{"compound": "amorphous phase of InGaZnO4 (270 K/ps quench)", "system": "O atom (bonded to 2 In and 2 Zn; 3.44 Å from the defect) at an O vacancy (charge 0; the missing O was bonded to 1 In, 1 Ga and 2 Zn; nearest metals Zn at 1.7 Å, Zn at 1.7 Å, Ga at 1.7 Å, In at 2.4 Å and In at 3.4 Å)", "method": "HSE06 on r²SCAN geometries", "remark": "such values missed their lab check; a learned potential made the glass; includes a lasting rearrangement of the glass", "quadrupole coupling C_Q of ¹⁷O [MHz]": 2.30}